Computed values

compound & symmetry & theory & remark & result \\
\hline
CdAlSbS & R3m & SCAN & doubtful: it includes the strain energy of another functional's geometry & E_form -0.54 eV/atom \\
WTi3O8 & Immm & DFT (PBEsol) & - & degree of spin polarisation around EF 13.49 %; largest atomic spin magnetic moment 0.314 Bohr magnetons \\